First-principles data

Q: What does r²SCAN+rVV10 give for ZnSnO$_3$ (space group No. 12)?
A: The mean distance from the Zn site to its 3 nearest neighbours is 1.950 Å.